Crystal, Space group, Case, Theory, Remark, Highest-frequency Γ mode without LO–TO splitting [cm⁻¹]
AgAlTe2, Pmn21, +0.8% biaxial strain in the (100) plane, r2SCAN meta-GGA, without LO-TO splitting, 356
orthorhombic Sc₂NiZn, #38, -, HSE06 hybrid DFT, without LO-TO splitting, 262
orthorhombic Sn₂CP₄, #41, -, DFT (PBEsol), without LO-TO splitting, 1267
cubic FeGa, #221, on the lattice of FeAl, SevenNet-0 (machine-learned potential), without LO-TO splitting, 179
triclinic AuGaTe₂, #1, +1% biaxial strain in the (001) plane, r²SCAN+D3(BJ), without LO-TO splitting, 240
tetragonal BaMg₂AgIn, #107, -, PET-OMat-S (machine-learned potential), without LO-TO splitting, 197
cubic InSnSb, #216, -, PBEsol+D3, without LO-TO splitting, 112
orthorhombic VGa, #63, -, DFT (PBEsol), without LO-TO splitting, 316
HgO, R3m, -, PET-OMAD-S (machine-learned potential), without LO-TO splitting, 290
trigonal CsK₂I₃, #164, -, PET-MAD-S 1.6+D3(BJ) (machine-learned potential), without LO-TO splitting, 128
rhombohedral AgTlSe₂, #166, +2.4% biaxial strain in the (11-20) plane, HSE06 hybrid DFT, "doubtful: the cells may differ in a second way, such as a distortion that only some of them made, so their differences needn't come from the stated change; without LO-TO splitting", 176
HfTiCN, P-6m2, -, DFT (PBEsol), without LO-TO splitting, 694
rock-salt TaC, Fm-3m, -, r2SCAN meta-GGA, without LO-TO splitting, 541
tetragonal Mg₂AuGaSe₄, #121, at 4 GPa, PET-OMat-S+D3(BJ) (machine-learned potential), without LO-TO splitting, 328
tetragonal AgNi₂AlO₄, #121, -1.2% biaxial strain in the (110) plane, r2SCAN meta-GGA, "doubtful: the cells may differ in a second way, such as a distortion that only some of them made, so their differences needn't come from the stated change; without LO-TO splitting", 719
rhombohedral ordered Mg₀.₂Zn₀.₈S, #160, on the lattice of MgCd4S5, r2SCAN meta-GGA, without LO-TO splitting, 312
AgH4MoNSe4, I-4, on the lattice of AgH4MoNS4, HSE06+D3, without LO-TO splitting, 3394
cubic NiSiP, #216, -, DFT (PBEsol), without LO-TO splitting, 266
tetragonal ordered Sn₀.₁₂₅Ge₀.₇₅Si₀.₁₂₅, #82, +2% biaxial strain in the (001) plane, DFT (PBEsol), without LO-TO splitting, 352
RbBa2TaO5, Immm, -, r2SCAN meta-GGA, without LO-TO splitting, 682
hexagonal KAgTe, #187, -, PET-MAD-S 1.6 (machine-learned potential), without LO-TO splitting, 141
orthorhombic Pd₅Al₃, #65, -, DFT (PBEsol), without LO-TO splitting, 362
Nb4InC2S, P-6m2, -, DFT (PBEsol), without LO-TO splitting, 658
tetragonal W₂Co, #140, -, MACE-MPA-0 (machine-learned potential), without LO-TO splitting, 240